Calculated properties

* bare (101̄0) facet of hexagonal wurtzite ZnO, surface Zn atom (bonded to 3 O, and to O of the adsorbate; 0.1 Å above the adsorbate-free surface's top heavy atom) beside the adsorbed product of the step MeOH → OMe* + H* (MeOH dissociates at a bond to H), coverage 0.75 per nm²: r²SCAN ΔSCF on r²SCAN+rVV10 geometries (remark: the product may have lower forms) core-level Zn 2p3/2 binding-energy shift (relative to the substrate's own line) 0.09 eV, initial-state part of the Zn 2p3/2 shift (relative to the substrate's own line) -0.12 eV, final-state (screening) part of the Zn 2p3/2 shift (relative to the substrate's own line) 0.21 eV